| crystal | symmetry | method | volume [Å³/atom] |
|---|---|---|---|
| Ga1 Nb2 V3 | Cm, no. 8 | DFT (r2SCAN) | 15.2 |
| Hg₂MoO₄·H₂O | P1, no. 1 | DFT (r2SCAN) | 17.2 |